La8Al2Sb2SeS3 (space group C2/m, monoclinic) | HISS | volume: 30 Å³/atom
Mg2Sc6O (space group Fm-3m, cubic), 4.5 GPa | DFT-LDA | volume: 18 Å³/atom